{"formula": "orthorhombic GeMnNi", "case": "neutral vacant Mn site (Va_{Mn}), 24-atom supercell, elemental reference states", "xc": "GGA-PBEsol", "defect formation energy [eV]": 1.06}
{"formula": "Ba2CaO6Re", "sg": "Fm-3m", "case": "La substitutional on Ba (La_{Ba}), 1 in every 8 substituted", "xc": "OFR2", "remark": "doubtful: it includes the strain energy of another functional's geometry", "energy of substitution [eV]": -0.47}
{"formula": "Ni5Ru3", "sg": "Amm2", "xc": "vdW-DF3-opt1", "volume per atom [Å3/atom]": 11.6}
{"formula": "(100)-oriented La4OSn2 surface", "sg": "I4/mmm", "case": "slab thickness = 7.2 Å", "xc": "r2SCAN meta-GGA", "surface energy [J/m²]": 0.92}
{"formula": "BeCdSe2", "sg": "Pmc21", "xc": "SevenNet-l3i5 (machine-learned potential)", "formation energy per atom [eV/atom]": -0.68}
{"formula": "(010)-oriented Ca3Zn4 surface", "sg": "Immm", "case": "slab thickness = 6.6 Å", "xc": "r2SCAN meta-GGA", "workfunction [eV]": 3.13}
{"formula": "Au2CuNi3Sn6", "sg": "P-3m1", "xc": "PET-OMat-S (machine-learned potential)", "remark": "without LO-TO splitting", "highest-frequency Γ mode without LO–TO splitting [cm-1]": 242}
{"formula": "O4V2Zn", "sg": "I41/amd", "case": "Mn substitutional on vanadium (Mn_{V}), 1 in every 8 substituted", "xc": "GGA-PBEsol", "near-Fermi-level density of states (DOS, window half-width ≈ 0.4 eV) [states/eV per atom]": 0.594, "electron spin polarization in an energy window around EF [%]": 5.25, "cell spin magnetic moment [μ_B]": 2.446, "largest on-site spin moment [μ_B]": 3.468}
{"formula": "ordered Sn0.5Ge0.5Se0.5Te0.5", "sg": "Pm", "case": "neutral vacant Te site (Va_{Te}), 32-atom supercell, elemental reference states", "xc": "optB88-vdW", "defect formation energy [eV]": 1.76}
{"formula": "Cu2Se2SiTe2Zn", "sg": "C2", "xc": "TM", "remark": "doubtful: it includes the strain energy of another functional's geometry", "formation energy per atom [eV/atom]": -0.18}
{"formula": "(010)-oriented CNSTl surface", "sg": "Pbcm", "case": "slab thickness = 10.0 Å", "xc": "TM", "remark": "doubtful: it includes the strain energy of another functional's geometry", "surface energy [J/m²]": 0.22}
{"formula": "AuBaF6Fe", "sg": "C2", "xc": "GGA-PBEsol", "remark": "doubtful: two programs disagree under PBEsol", "magnetization M [Bohr magnetons per atom]": 0.56}
{"formula": "AlBNP", "sg": "Pmc21", "case": "C substitutional on N (C_{N}), 1 in every 8 substituted", "xc": "GGA-PBEsol", "energy of substitution [eV]": 2.59}
{"formula": "Zr2Ge3SiN8", "sg": "R3m", "case": "Sn substituting for Si, 1 in 4", "xc": "DFT-LDA", "remark": "doubtful: it includes the strain energy of another functional's geometry", "energy of substitution [eV]": 2.04}
{"formula": "ordered Ga2P0.5Sb0.5Bi", "sg": "P-42m", "xc": "PET-OMat-S (machine-learned potential)", "formation energy per atom [eV/atom]": -0.06}
{"formula": "Al2Ga3In2N7", "sg": "Cm", "case": "neutral vacant N site (Va_{N}) (next to 3 Ga and 1 In), 42 atoms per supercell", "xc": "r2SCAN meta-GGA", "average outward breathing displacement of the defect's nearest neighbours [Å]": -0.019, "maximum atomic displacement in the host lattice [Å]": 0.351}